rutile TiO2 codoped with 1 Al_Ti and 1 Ta_Ti per 16 f.u., lowest arrangement found, stress-free, space group Fmmm, the ideal rutile cell's axes a ≤ b / PBEsol on r2SCAN+rVV10 geometries (remark: not checked against measurements) / average Born effective charge of Al along the a axis: 3.66 e / bb component of the Born effective charge tensor averaged over Al sites: 3.66 e / mean Z*_cc(Al): 3.91 e / average Born effective charge of O along the a axis: -3.02 e / bb component of the Born effective charge tensor averaged over O sites: -3.02 e / mean Z*_cc(O): -3.66 e
amorphous In-Zn mixed oxide with a molar In-to-Zn ratio of 1:2, Zn atom (neighbours O at 1.96, 1.99, 2.01 and 2.09 Å; nearest metal Zn at 3.03 Å), no defects, quench #1 / DFT-r2SCAN (remark: not checked against measurements; a learned potential made the glass) / Zn 1s BE shift (initial state only) vs. mean Zn BE of the defect-free film: 0.04 eV
SiH2Cl2 adsorbate on Si-terminated RhSi(011) with the MnP structure (lattice axes b < a < c) / detailed balance with unit sticking on optB88-vdW//rev-vdW-DF2 (remark: the same calculation in rev-vdW-DF2 missed its lab check on binding energies; some starts fell apart, so it may be short-lived) / log10(k_d/s⁻¹) for desorption at 200 °C: 10.4 / log10(k_d/s⁻¹) for desorption at 300 °C: 11.2 / log10(k_d/s⁻¹) for desorption at 400 °C: 11.8
clean tungsten (110) surface, reaction Hf(NMe2)4 → C8H23HfN4* + H* (by C-H scission; Hf(NMe2)4 = tetrakis(dimethylamido)hafnium) at a full inhibitor layer of bis(dimethylamino)dimethylsilane (bound by SiMe2(NMe2)2 → SiC4H12N* + C2H6N*; 1.3 per nm²), 1.48 nm² supercell / rev-vdW-DF2//r2SCAN+rVV10 (remark: not checked against measurements; an unconfirmed saddle; the inhibitors move aside, over an unknown barrier) / TS energy relative to separated reactants: 1.03 eV / activation barrier from the adsorbed state: 1.67 eV / transition-state energy difference between the inhibited and uninhibited surfaces (inhibited − uninhibited, each at its best site): 4.07 eV
isolated neutral N–Sc diatomic system, stationary N atom bombarded by Sc at the stated lab energy, classical treatment, repulsive wall only, lowest state found / scalar-relativistic r2SCAN (remark: not checked against measurements) / nuclear stopping cross section at 421 eV: 300 eV Å²
a shorted capacitor of tetragonal (P4mm) PbTiO3 (001) between Pt(001) electrodes, 17 cation planes thick, ending in PbO, fcc Pt strained to fit the film, abrupt single-domain model, with La in place of all the outermost cations at its top interface, polarized toward the top interface / PBEsol on r2SCAN+rVV10 geometries (remark: the same calculation in HSE06 missed its lab check; carriers spilled into the film in r2SCAN+rVV10, so barriers and fields reflect a pinned band edge, not the interface) / electron Schottky barrier height with polarization pointing away from the interface: 0.93 eV / electron Schottky barrier height with polarization pointing toward the interface: -0.41 eV / hole Schottky barrier height with polarization pointing away from the interface: 0.68 eV / p-type SBH (polarization into the interface): 2.02 eV
overlayer of Br atoms on hexagonal MoSi2(10-11) (Si termination), surface cell area 1.07 nm² / RPBE//rev-vdW-DF2 (remark: not checked against measurements; the surface itself rearranges; may be far too high, as forms that rebuild the surface were set aside) / E_form per adsorbate (mean, 11.2 nm⁻², Br2(g) reference): -0.57 eV
HfBe2 in #191, r2SCAN lattice parameters and atomic positions / HSE06 + Boltzmann transport with a constant mean free path (remark: the same calculation in r2SCAN missed its lab check; the lattice has imaginary phonons at 295 K in one or more functionals) / ordinary low-field Hall coefficient R_H for B ∥ a at 295 K (negative for electrons): 0.814 ×10⁻¹⁰ m³/C / initial slope dρ_H/dB of the ordinary Hall resistivity at 295 K for B ∥ c (negative if electron-like): 3.39 ×10⁻¹⁰ m³/C / 295 K ordinary Hall coeff. (low field, avg. over directions, − for electrons, + for holes): 1.67 ×10⁻¹⁰ m³/C
HfZrO4 in #7, platinum-for-hafnium substitution, N↑ − N↓ equivalent to 1 μB at q = -1 and 0 μB at q = -2, higher-lying local minimum at q = -1 / DFT-r2SCAN / ΔQ (-1/-2): 2.80 amu^½ Å / peak atomic displacement for the -1/-2 charge-state pair: 0.41 Å
amorphous In-Zn mixed oxide with a molar In-to-Zn ratio of 1:5, O atom (bonded to 1 In and 3 Zn; 2.85 Å from the defect) at an O vacancy (charge 0; the missing O was bonded to 4 Zn; nearest metals Zn at 1.5 Å, Zn at 1.8 Å, Zn at 2.0 Å, Zn at 2.4 Å and Zn at 3.2 Å) / DFT-r2SCAN (remark: such values missed their lab check; a learned potential made the glass) / ¹⁷O NMR quadrupolar coupling parameter C_Q: 2.50 MHz / EFG tensor asymmetry: 0.18
the gas-phase reaction TaH(NMe2)4 → Ta(NMe2)3 + HNMe2 / ωB97M-V//PBE0-D3(BJ) (remark: not checked against measurements) / ΔH_298K for the reaction: 225.3 kJ mol⁻¹ / reaction Gibbs free energy at 298 K and 1 bar: 170 kJ mol⁻¹ / reaction Gibbs free energy at 500 K and 1 bar: 132 kJ mol⁻¹ / reaction Gibbs free energy at 700 K and 1 bar: 96 kJ mol⁻¹
β-Si3N4(0001) with 6.0 NH2 and 6.0 NH per nm², surface N atom (bonded to 2 H, and to Si of the adsorbate; accepting an H bond from N, donating an H bond to N; 1.0 Å above the adsorbate-free surface's top heavy atom) beside reacted SiF2 (turned into F2H2NSi (with NH2 from the slab, on Si)), coverage 0.67 per nm² / r2SCAN on r2SCAN+rVV10 geometries (remark: other products may be lower) / initial-state Bader charge of N (no core hole): -1.67 e / Bader charge of N with the core hole (hole charge included): -1.42 e
amorphous HfO2 with 6.7 OH/nm², reaction O-[C4H12NSi]* + Hf(MeCp)2Me(OMe) → O-Hf(MeCp)2(OMe)* + [C4H12NSi]Me (Hf(MeCp)2Me(OMe) = methoxo(methyl)bis(methylcyclopentadienyl)hafnium) at a full inhibitor layer of bis(dimethylamino)dimethylsilane (bound by SiMe2(NMe2)2 + H* → SiC4H12N* + C2H7N; 1.7 per nm²), less one molecule per cell,, 1.19 nm² supercell / optB88-vdW//r2SCAN+rVV10 (remark: not checked against measurements; an unconfirmed saddle; one patch of a glass that a learned potential made; other bonds change too) / TS energy relative to separated reactants: 1.35 eV / activation barrier from the adsorbed state: 3.06 eV
the aqueous cleavage of the Si-O bond of Si(OSiH3)(OH)2-OSiH3 (a cluster model of SiO2) by H2SO4, 3 further explicit waters, etchant at 1 mol/L, its parts already together, an alternative to the lowest path found, associative path / ωB97M-V/C-PCM//B3LYP-D4 (remark: this method missed its lab check) / maximum Gibbs energy rise from the reactants or any minimum to a later transition state at 25 °C: 97.7 kJ mol⁻¹
AlEt3 adsorbed on amorphous SiO2 with 4.1 Si-CH3 per nm², coverage 0.69 per nm², intact / r2SCAN+rVV10 (remark: one small patch, and a learned potential made the glass; at best metastable, as a reacted form is lower in r2SCAN+rVV10) / energy cost of deforming the surface to its adsorbed geometry: 0.14 eV / E_def(adsorbate): 0.31 eV / interaction energy of adsorbate and substrate frozen in their adsorbed geometries: -1.44 eV / nonlocal vdW term of the adsorption energy: -0.48 eV
gas-phase oxidative addition Rh(hfac)(CO) + SiH4 → RhH(SiH3)(hfac)(CO), hfac: hexafluoroacetylacetonate / ωB97X-D3(BJ) / Rh Hirshfeld charge (product): 0.28 e
a-InGaZnO4 obtained at a quenching rate of 3 K ps⁻¹, Zn atom (bonded to 5 O; 2.39 Å from the defect) at interstitial H (charge +1; as a hydroxyl; nearest metals Zn at 2.4 Å, Zn at 2.5 Å, In at 2.7 Å, Ga at 2.7 Å and Zn at 2.8 Å) / LAK on r2SCAN geometries (remark: such values missed their lab check; a learned potential made the glass; includes a lasting rearrangement of the glass) / C_Q(⁶⁷Zn): -25.5 MHz
gas-phase fragmentation of precursor ion WO(OH)⁺ to product ion WO⁺ and neutral OH / ωB97M-V//ωB97X-D3(BJ) (remark: not checked against measurements) / dissociation energy D_0: 4.76 eV
HI adsorbed on hydroxylated anatase TiO2(001), with 4.7 terminal OH per nm², coverage 0.78 per nm², reacted: split into I (on Ti) and H (on O), 1 I-H bond opened / rev-vdW-DF2//r2SCAN+rVV10 (remark: not checked against measurements; the real surface's reconstruction is left out; other products may be lower) / reactive adsorption energy from the gas (negative if exothermic): -0.69 eV
gas-phase dissociation SiHMe(OEt)2 → SiMe(OEt)2 + H / CCSD(T)//ωB97X-D3(BJ) (remark: not checked against measurements) / bond dissociation energy (BDE) at 0 K: 4.08 eV
isolated neutral V–Hg diatomic system, μ < 0 if Hg is δ−, lowest-energy electronic solution found / scalar-relativistic r2SCAN / dipole at 1.3 Å internuclear separation: -1.95 D / dipole at 1.4 Å internuclear separation: -2.15 D / dipole at 1.5 Å internuclear separation: -1.80 D / dipole at 1.6 Å internuclear separation: -1.43 D / dipole at 1.8 Å internuclear separation: -0.79 D / dipole at 2 Å internuclear separation: -0.22 D
amorphous Ga-Zn mixed oxide with a molar Ga-to-Zn ratio of 5:1, Ga atom (bonded to 4 O; 3.60 Å from the defect) at interstitial H (charge +1; as a hydroxyl; nearest metals Ga at 2.3 Å, Ga at 2.4 Å, Ga at 2.5 Å, Ga at 2.5 Å and Ga at 3.1 Å) / DFT-r2SCAN (remark: not checked against measurements; a learned potential made the glass; without the cell's charged background, about 0.2 eV higher per unit of positive charge; with the core hole its sign may differ) / Ga 1s BE shift (initial state only) vs. mean Ga BE of the defect-free film: -0.22 eV / initial-state Ga 1s core-level binding energy shift relative to the same atom in the defect-free structure: -0.40 eV
TiBr4 adsorbed on Si(100)-(2×1), with one OH and one H on each dimer, and every OH on the same side of the row, coverage 0.85 per nm², intact / r2SCAN+rVV10 / Bader charge on the adsorbate (net, positive for electron loss): -0.05 e / shift in the local vacuum level above the surface upon adsorption: 0.72 eV
CHNCH adsorbed on IrAl(110) exposing both Al and Ir atoms / rev-vdW-DF2 (remark: this method missed its lab check) / ΔE_f (vs. CH4(g), NH3(g), H2(g)): 2.98 eV